Lu2Si2O7 in Fd-3m (-1% uniaxial strain along [110]) was studied in PBEsol (remark: doubtful), where its mean electron effective mass equals 1.75 electron masses.